{"compound": "monoclinic ZrO2", "space_group": "P21/c", "system": "F–C defect pair (F_O–C_O), charge 0, spin 1/2, on the O site with 4 Zr at a mean 2.21 Å and the O site with 3 Zr at a mean 2.09 Å, about C1 symmetry, nucleus: Zr with 6 O at 2.07 to 2.33 Å and 1 C at 2.20 Å, 2.2 Å from the atom with the most spin", "method": "r2SCAN on HSE06 geometries", "remark": "this charge is never the stable one; the isotropic part lacks core polarization; in a test radical the isotropic part was over 25% off the all-electron value", "⁹¹Zr anisotropic hyperfine coupling constant b (A∥ = a + 2b) [MHz]": -3.04}
{"compound": "HfZrO4", "space_group": "Pc", "system": "W incorporated on the Hf sublattice, polar orthorhombic phase, Hf and Zr in alternate (001) planes, charge -2, spin 1, about C1 symmetry, nucleus: Zr with 7 O at 2.06 to 2.33 Å and 1 W at 2.87 Å, 2.87 Å from the atom with the most spin", "method": "PBEsol on HSE06 geometries", "remark": "hardly checked against measurements for such a metal; this charge is never the stable one; the isotropic part lacks core polarization", "⁹¹Zr anisotropic hyperfine coupling constant b (A∥ = a + 2b) [MHz]": 0.96}